Computed values

We ran rMS-RPBEl on Li_Sn in trigonal AuSnBi (space group P3m1) (substituted fraction x = 1/9) (remark: doubtful: it includes the strain energy of another functional's geometry) and found that its ΔE_sub is -0.11 eV.
When the (100) surface of orthorhombic K₂PtSb₂ (space group Cmcm) (13.8 Å slab) is calculated with r²SCAN+D3(BJ)-ATM, the valence band maximum below the vacuum level is 2.87 eV.
We ran GGA-PBEsol on the (10-11) surface of trigonal Co₂Ag (space group P-3m1) (8.9 Å slab) and found that its net spin moment is 1.11 μB per atom.
We ran r2SCAN meta-GGA on neutral V_Ag (site 2 of 2) in monoclinic AgS₂ (space group Cc) (36-site supercell) and found that its average displacement of first-nearest-neighbor atoms away from the defect site is -0.084 Å and its maximum displacement of a host atom from its unrelaxed position is 0.168 Å.